crystal	symmetry	experiment	theory	E_form [eV/atom]
rock salt ytterbium(II) selenide	-	formation enthalpy -443.9 kJ/mol (298 K)	r²SCAN+D3	-2.31
CsLiSO4 (lithium caesium sulphate)	Pnma, orthorhombic	-	rVV10	-1.99
rock salt burnt lime	Fm-3m, cubic	formation enthalpy -635.09 kJ/mol, or -3.2911 eV/atom	optB88-vdW	-3.31
KYbW2O8	C2/c	-	r²SCANh	-2.69